* MgPt$_2$Si$_2$ (C2/m, no. 12): HISS density of states within about 0.2 eV of the Fermi level 0.221 states/eV per atom
* V8W (I4/mmm), (100) surface, 8.9 Å film: r2SCAN+SOC density of states within about 0.2 eV of the Fermi level 1.108 states/eV per atom
* CoNi$_2$Al$_2$, film with its surfaces parallel to the (001) planes, approximately 7 Å thick, indexed in the ordered unit cell, with Cu on the outermost Ni sites: HSE12s density of states within about 0.2 eV of the Fermi level 0.234 states/eV per atom, spin polarisation near the Fermi level -22.52 %, largest spin moment on one atom 1.604 μB
* MnP-type palladium monosilicide(1 1 0) (Pnma, no. 62), film thickness 5.8 Å: HSE06 density of states within about 0.2 eV of the Fermi level 0.320 states/eV per atom
* TaPt$_2$(0 0 1) (Pnma, no. 62), film thickness 12.8 Å: mBEEF density of states within about 0.2 eV of the Fermi level 0.476 states/eV per atom
* Pt$_4$Si(1 0 0) (P4/nmm, no. 129), film thickness 7.9 Å: PBEsol (remark: doubtful) density of states within about 0.2 eV of the Fermi level 0.751 states/eV per atom
* BaIrNiAs$_2$(1 0 0) (I$\bar{4}$m2, no. 119), film thickness 8.0 Å: r2SCAN+rVV10 density of states within about 0.2 eV of the Fermi level 0.541 states/eV per atom
* delta′-dititanium nitride(1 0 1), film thickness 3.7 Å: r2SCAN+rVV10 density of states within about 0.2 eV of the Fermi level 1.252 states/eV per atom
* Ru2ZnAl3 (P4/mmm), (101) surface, 11.7 Å film: PBEsol density of states within about 0.2 eV of the Fermi level 0.357 states/eV per atom
* Ta$_3$GeSi$_5$, film with its surfaces parallel to the (001) planes, t$_{film}$ ≈ 13 Å, surface ∥ parent {0001}_hex, Ga replacing the outermost Si: PBEsol density of states within about 0.2 eV of the Fermi level 0.445 states/eV per atom
* Ti6MoCu (I4/mmm): r²SCAN density of states within about 0.2 eV of the Fermi level 1.148 states/eV per atom
* Ni$_3$Sn$_4$(10$\bar{1}$1) (R$\bar{3}$m, no. 166), film thickness 10.5 Å: BEEF-vdW density of states within about 0.2 eV of the Fermi level 0.542 states/eV per atom